Simulation summary

When cadmium at the gallium position in zinc-blende gallium(III) phosphide (charge -1, atom: P with 3 Ga at 2.32 Å and 1 Cd at 2.49 Å, 2.5 Å from the defect) is calculated with PBEsol ΔSCF on r²SCAN geometries (remark: such values missed their lab check, which had only other elements; one k-point can split like atoms by about 0.3 eV), the core-level P 2p binding-energy shift (relative to the perfect crystal) is -0.65 eV. We ran r²SCAN+rVV10 on a single Co adatom on Cu(100) with 0.25 ML Bi substituted into the top layer (remark: the added element's arrangement is assumed) and found that its distance to the nearest Cu atom (at the easiest hop's saddle) is 2.30 Å, its height above the clean surface's outermost atom (at the easiest hop's saddle) is 1.21 Å, its Bader charge (at the easiest hop's saddle) is 0.17 e and its magnitude of its Hirshfeld spin moment (at the easiest hop's saddle) is 2.09 μB. We ran LAK on r²SCAN geometries on a Zn atom (bonded to 3 O; to 4 O without the defect; 3.47 Å from the defect) at an O vacancy with one H 2.6 Å away (charge -1; as H on metal; the missing O was bonded to 3 In; the metals nearest to the vacant site are In at 1.9 Å, In at 2.2 Å, In at 2.3 Å, In at 2.9 Å and Zn at 3.2 Å) in a-In–Ga–Zn–O with cation ratio In:Ga:Zn = 10:1:1 (remark: such values missed their lab check; a learned potential made the glass; it may ionize in a larger cell; metals trap two of the electrons, and in HSE06 such forms are almost never as stable as charge +1) and found that its quadrupole coupling C_Q of ⁶⁷Zn is 51.1 MHz. When MoF6 on θ-TaN(0001) capped by one full layer of NH standing in for the next N layer (adsorbed without dissociation, 1.12/nm²) is calculated with rev-vdW-DF2 (remark: not checked against measurements; an idealized termination; a bond of the surface opens), the adsorption energy (negative if bound) is -0.97 eV.